Simulation summary

[rev-vdW-DF2] AlNiTe2Br2 (P-1): density = 5.469 g/cm³, mean distance to the nearest neighbour = 2.531 Å, lattice constant a = 6.117 Å, lattice constant b = 7.517 Å, lattice constant c = 7.637 Å, mean distance from Ni to its 6 nearest neighbours = 2.635 Å
[r²SCAN] Ta3NbIr5 (Imm2): density = 18.63 g/cm³, mean distance to the nearest neighbour = 2.691 Å, mean distance from Ta to its 12 nearest neighbours = 2.864 Å, mean distance from Nb to its 12 nearest neighbours = 2.872 Å
[r²SCAN] HfO2 (Pbcn): density = 9.626 g/cm³, mean distance to the nearest neighbour = 2.030 Å, lattice constant a = 4.877 Å, lattice constant b = 5.720 Å, lattice constant c = 5.207 Å, mean distance from Hf to its 6 nearest neighbours = 2.085 Å [experimental value: HfO2 (phase not stated): density = 10.2 g/cm³]
[r²SCAN] NiAg2Ir4 (Cm): density = 17.18 g/cm³, mean distance to the nearest neighbour = 2.677 Å, lattice constant a = 8.663 Å, lattice constant b = 3.843 Å, lattice constant c = 6.125 Å, β of the conventional cell = 98.64 °
[r²SCAN] BaAgPdZn2 (F222): density = 7.271 g/cm³, mean distance to the nearest neighbour = 2.781 Å, mean distance from Ag to its 4 nearest neighbours = 2.616 Å, mean distance from Pd to its 4 nearest neighbours = 2.616 Å
[r²SCAN] Ca4In2Ga2PN3 (I4mm): density = 4.320 g/cm³, mean distance to the nearest neighbour = 2.184 Å, lattice constant a = 5.335 Å, lattice constant c = 16.27 Å, mean distance from N to its nearest neighbour = 1.924 Å, mean distance from P to its nearest neighbour = 2.408 Å
[GGA-PBEsol] Rb2KTaNb2O9 (P3m1): density = 6.085 g/cm³, mean distance to the nearest neighbour = 2.086 Å, lattice constant a = 5.698 Å, lattice constant c = 6.995 Å, mean distance from Nb to its 3 nearest neighbours = 1.911 Å, mean distance from Ta to its 3 nearest neighbours = 1.911 Å
[r²SCAN] GeO2 (C2/c): density = 4.390 g/cm³, mean distance to the nearest neighbour = 1.735 Å, lattice constant a = 7.392 Å, lattice constant b = 13.16 Å, lattice constant c = 7.365 Å, β of the conventional cell = 117.9 ° [experimental value: GeO2 (tetragonal, P42/mnm): density = 6.28 g/cm³ (single crystal)]
[r2SCAN+D3(BJ)] Pt5PdTe4S8 (P1): density = 8.029 g/cm³, mean distance to the nearest neighbour = 2.447 Å, lattice constant a = 6.383 Å, lattice constant b = 6.385 Å, lattice constant c = 11.04 Å, mean distance from S to its 3 nearest neighbours = 2.429 Å
[GGA-PBEsol] Cd4Zn2Se3STe2 (Cm): density = 5.545 g/cm³, mean distance to the nearest neighbour = 2.565 Å, lattice constant a = 22.39 Å, lattice constant b = 4.252 Å, lattice constant c = 7.357 Å, β of the conventional cell = 109.1 °
[HSE] Ge2Mg2SeS2Te (Cm): density = 4.406 g/cm³, mean distance to the nearest neighbour = 2.570 Å, lattice constant a = 13.32 Å, lattice constant b = 3.892 Å, lattice constant c = 6.822 Å, β of the conventional cell = 98.14 °
[GGA-PBEsol] K2PtI4 (P4/mmm): density = 4.515 g/cm³, mean distance to the nearest neighbour = 2.896 Å, lattice constant a = 7.889 Å, lattice constant c = 4.614 Å, mean distance from I to its nearest neighbour = 2.604 Å
[r²SCAN] Ti10ON (P-1): density = 4.707 g/cm³, mean distance to the nearest neighbour = 2.066 Å, lattice constant a = 5.113 Å, lattice constant b = 5.582 Å, lattice constant c = 7.575 Å, mean distance from O to its 6 nearest neighbours = 2.080 Å
[GGA-PBEsol] KNaMnH6 (F-43m): density = 1.780 g/cm³, mean distance to the nearest neighbour = 1.885 Å, lattice constant a = 7.716 Å, mean distance from K to its 12 nearest neighbours = 2.743 Å, mean distance from Na to its 12 nearest neighbours = 2.743 Å
[r²SCAN] Al3Sc6In2GaN12 (P-1): density = 5.270 g/cm³, mean distance to the nearest neighbour = 2.159 Å, lattice constant a = 6.199 Å, lattice constant b = 6.284 Å, lattice constant c = 6.954 Å, mean distance from In to its 6 nearest neighbours = 2.246 Å
[r²SCAN] Zr12Ir2Te3Se (P-6): density = 8.379 g/cm³, mean distance to the nearest neighbour = 2.822 Å, lattice constant a = 7.760 Å, lattice constant c = 7.377 Å, mean distance from Te to its 9 nearest neighbours = 2.997 Å, mean distance from Se to its 9 nearest neighbours = 2.925 Å
[r²SCAN] Co3Cu2NiAl6 (Pm): density = 6.129 g/cm³, mean distance to the nearest neighbour = 2.457 Å, lattice constant a = 6.458 Å, lattice constant b = 2.832 Å, lattice constant c = 8.171 Å, β of the conventional cell = 108.0 °
[r²SCAN] NbVCrCo (I4/mmm) (remark: doubtful): density = 7.785 g/cm³, mean distance to the nearest neighbour = 2.602 Å, lattice constant a = 4.272 Å, lattice constant c = 11.91 Å, mean distance from V to its 14 nearest neighbours = 2.776 Å, mean distance from Nb to its 14 nearest neighbours = 2.777 Å
[r²SCAN] Sb3AsAg4Se8 (R-3m): density = 6.709 g/cm³, mean distance to the nearest neighbour = 2.826 Å, lattice constant a = 8.102 Å, lattice constant c = 19.64 Å, mean distance from Sb to its 6 nearest neighbours = 2.880 Å, mean distance from As to its 6 nearest neighbours = 2.788 Å
[r²SCAN] CrW7B8 (C2): density = 14.59 g/cm³, mean distance to the nearest neighbour = 2.082 Å, lattice constant a = 4.398 Å, lattice constant b = 16.78 Å, lattice constant c = 4.398 Å, β of the conventional cell = 90.12 °
[HSE] Be3HgTe3S (R3m): density = 5.785 g/cm³, mean distance to the nearest neighbour = 2.343 Å, lattice constant a = 8.031 Å, lattice constant c = 9.906 Å, mean distance from Te to its 4 nearest neighbours = 2.533 Å, mean distance from S to its 4 nearest neighbours = 2.300 Å
[GGA-PBEsol] Ti2CrSi2 (P4/mbm): density = 4.914 g/cm³, mean distance to the nearest neighbour = 2.422 Å, lattice constant a = 6.264 Å, lattice constant c = 3.512 Å, mean distance from Ti to its 15 nearest neighbours = 2.877 Å
[GGA-PBEsol] Sr2CuAgZn (Cm): density = 5.581 g/cm³, mean distance to the nearest neighbour = 2.848 Å, mean distance from Cu to its 3 nearest neighbours = 2.628 Å, mean distance from Ag to its 3 nearest neighbours = 2.725 Å
[r²SCAN] Y2Ag2TeS3 (Cm): density = 5.408 g/cm³, mean distance to the nearest neighbour = 2.686 Å, lattice constant a = 9.856 Å, lattice constant b = 9.152 Å, lattice constant c = 4.205 Å, β of the conventional cell = 91.94 °